Simulation summary

We ran PET-OMat-S (machine-learned potential) on trigonal ZnMg3SeTe3 in P3m1 and found that its bulk modulus K is 38 GPa.
We ran MS-PBEl on hcp Pt in P63/mmc and found that its average v_F is 4.117 10⁵ m/s and its structural energy difference ΔE relative to the fcc phase is 66.67 meV per atom.
We ran DFT-PBEsol on orthorhombic TlU2Se6 in Immm and found that its calculated energy gap is 0.00 eV.
When orthorhombic Al2InAs3 in Imm2 is calculated with HSE06@PBE, the calculated energy gap is 1.81 eV.
We ran v2-sregTM on tetragonal AlNaSiSe4 in I-4 and found that its direction-averaged hole mass m_h (harmonic mean) is 1.306 m₀.
When CsNiF3 in Pm-3m is calculated with PBEsol+U, the magnetization M is 0.00 μ_B/atom. As measured, CsNiF3 (phase not stated) has a saturation moment per atom of 0.12 μB (4.2 K, not the form ordering near 2.7 K).
When Cr3Fe in Pm-3n is calculated with HSEsol (remark: doubtful), the density of states within about 0.2 eV of the Fermi energy is 1.017 states/eV per atom, the Hill shear modulus is 132.8 GPa, the Hill-averaged Young's modulus is 350.4 GPa, the C11 is 568.3 GPa, the C12 is 199.6 GPa and the C44 is 106.4 GPa.
When tetragonal Ni7Mn in I4/mmm is calculated with MEAM (force field), the bulk modulus K is 183 GPa.
When orthorhombic Bi2SrS4 in Cmcm is calculated with B1WC, the calculated minimum direct band gap is 1.632 eV.
When Ga3BP4 in I-42m is calculated with PBEsol+D3(BJ), the average electron effective mass is 0.32 m₀.
When Mg5CrNi2O8 in P4/mmm is calculated with DFT-PBEsol, the C13 is 125.1 GPa, the C33 is 273.3 GPa, the C44 is 98.02 GPa, the ν_H is 0.275, the speed of sound (longitudinal, polycrystalline) is 7.956 km/s and the polycrystalline transverse sound velocity is 4.432 km/s.
We ran HSE06+D3(BJ) on triclinic C32H30O8S2 in P-1 (remark: doubtful: the result may have an error that comes from the set-up or the analysis) and found that its average electron effective mass is 3.90 m₀.
We ran BEEF-vdW on tetragonal SnNi14Mn in P4/mmm and found that its magnetization M is 0.63 μ_B/atom.
We ran MACE-MPA-0 (machine-learned potential) on rhombohedral LaOH in R-3m and found that its Hill shear modulus is 42.48 GPa, its Hill-averaged Young's modulus is 108.5 GPa, its C11 is 158.6 GPa, its C12 is 63.82 GPa, its C13 is 44.39 GPa and its C33 is 118.9 GPa.
When trigonal GaSiO3 in P-31m (shear strain of +1.5% between the [1-100] and [0001] directions) is calculated with LAK (remark: doubtful: the cell may not be fully relaxed), the direction-averaged hole mass m_h (harmonic mean) is 0.615 m₀, the energy relative to the unstrained structure is 0.193 meV per atom and the shearing stress (τ) is 0.508 GPa.
We ran DFT-r2SCAN on Mg2CuF8 in C2/m and found that its max. atomic spin moment m_s is 0.585 μB.